Simulation summary

Formula; Space group; Method; Remark; E_mix (ref. SrHfO3 and SrZrO3, both I4/mcm) [meV per atom]
Sr2HfZrO6; No. 87; r2SCAN; doubtful: the cell and its end members may not have kept one structure; 0.131